Computed values

DFT-r2SCAN run on trigonal Al2Ga7 (P-31m, #162) finished: mean Bader basin volume (Ga) = 17.9 Å³, mean Bader basin volume (Al) = 14.9 Å³
r²SCAN+rVV10 run on MnFeSb6 (C2/m) finished: mean Bader basin volume (Mn) = 13.8 Å³, mean Bader basin volume (Fe) = 13.4 Å³, mean Bader basin volume (Sb) = 28.3 Å³
DFT-r2SCAN run on tetragonal ZnHgGeS4 (I-4, #82) finished: mean Bader basin volume (Hg) = 24.4 Å³, mean Bader basin volume (Zn) = 13.4 Å³, mean Bader basin volume (Ge) = 13.0 Å³, mean Bader basin volume (S) = 26.7 Å³
DFT-r2SCAN run on tetragonal FeBaAsO (P4/nmm, #129) finished: mean Bader basin volume (Ba) = 27.3 Å³, mean Bader basin volume (Fe) = 14.5 Å³, mean Bader basin volume (As) = 31.9 Å³, mean Bader basin volume (O) = 16.4 Å³
DFT-r2SCAN run on orthorhombic AlCo2Tm2 (Immm, #71) finished: mean Bader basin volume (Tm) = 16.1 Å³, mean Bader basin volume (Co) = 20.9 Å³, mean Bader basin volume (Al) = 15.0 Å³
r²SCAN+rVV10 run on orthorhombic GaBa3As3 (Cmce, #64) finished: mean Bader basin volume (Ba) = 29.8 Å³, mean Bader basin volume (Ga) = 15.6 Å³, mean Bader basin volume (As) = 40.6 Å³
DFT-r2SCAN run on tetragonal SnAuBa2 (P4/mmm, #123) finished: mean Bader basin volume (Ba) = 28.6 Å³, mean Bader basin volume (Au) = 37.2 Å³, mean Bader basin volume (Sn) = 44.6 Å³
DFT-r2SCAN run on Ba2Pt6InAl (R-3m) finished: mean Bader basin volume (Ba) = 27.3 Å³, mean Bader basin volume (Pt) = 25.2 Å³, mean Bader basin volume (In) = 19.2 Å³, mean Bader basin volume (Al) = 5.6 Å³